DFT results

Compound & Space group & Case & Theory & Remark & Formation energy with the Fermi level at midgap [eV] & Lowest-formation-energy charge state at midgap [e] \\
\hline
tetragonal perovskite barium titanate & - & lead incorporated on the barium sublattice ($\mathrm{Pb_{Ba}}$), Δμ$_i$ = 0 for all elements, relative to the elemental phases & rev-vdW-DF2 with HSE06 band edges & the perfect host is probably unstable at 0 K; not checked against measurements & 4.28 & 0.00 \\
HZO & P$\bar{1}$ & silver incorporated on the zirconium sublattice ($\mathrm{Ag_{Zr}}$), ordered compound, μ$_i$ set to the pure elements & rev-vdW-DF2 with HSE06 band edges & not checked against measurements & 10.81 & -2 \\
zinc selenide & - & potassium at an interstitial site ($\mathrm{K_{i}}$), Δμ$_i$ = 0 for all elements, relative to the elemental phases & r²SCAN with HSE06 band edges & a lower state may be missing; not checked against measurements & 1.25 & 1 \\
MgZnSe$_2$ & P$\bar{4}$m2 & gadolinium incorporated on the magnesium sublattice ($\mathrm{Gd_{Mg}}$), ordered compound, μ$_i$ set to the pure elements & rev-vdW-DF2 with HSE06 band edges & the guest's 4f shell is frozen; not checked against measurements & -0.50 & 1 \\